VW [Pm-3m] by BEEF-vdW => ΔEf -0.1 eV/atom
BaSrSi [Pnma] by MS-PBEl (remark: doubtful: it includes the strain energy of another functional's geometry) => ΔEf -0.4 eV/atom
Cd2Mg2STe3 [P3m1] by AM05 (remark: doubtful: it includes the strain energy of another functional's geometry) => ΔEf -0.7 eV/atom
ordered Sc0.625In0.375N [Immm] by PBEsol => ΔEf -1.2 eV/atom